First-principles data

orthorhombic MnFe₂ (No. 63) (-1.2% isotropic strain within the (100) plane) was studied in MEAM (force field), where its E(ε) − E(0) equals 1.982 meV per atom and its mean in-plane stress σ∥ (positive = tensile) equals -2.162 GPa.